Calculated properties

r2SCAN+rVV10 gives a free-standing (-101) film of 8 cation layers cut from monoclinic (P21/c) HfO2 (with 1 × (O replaced by 2 Cl) on each face per 35 Å² cell) (remark: not checked against measurements; the k-mesh can miss a band edge) an ionisation energy (mean of both faces) of 8.41 eV, an electron affinity χ (two-surface average) of 4.30 eV and a calculated E$_g$ (counting any surface states) of 4.12 eV.